Q: What does r²SCAN+rVV10 give for the ligand transfer O* + BBr3 → O-BBr2* + Br*, which hands Br to a top Hf atom (originally bonded to 6 O) on bare monoclinic HfO2(-111) (1.31 nm² cell)?
A: The Br-Hf separation at the saddle point (bond formed in the reaction) is 2.67 angstrom, the B-O separation at the saddle point (bond formed in the reaction) is 1.33 angstrom, the r(B-Br) at the TS, bond broken is 3.04 angstrom and the lower bound on the imaginary frequency of the transition state is 29 cm-1.